{"compound": "NpCl3", "space_group": "P63/m, no. 176", "method": "HSEsol", "largest spin moment on one atom [μB]": 3.943}
{"compound": "Fe2TlSnO6", "space_group": "R3, no. 146", "system": "Mn_Fe (site 2 of 2), substitution level 1/8", "method": "r2SCAN", "largest spin moment on one atom [μB]": 4.181}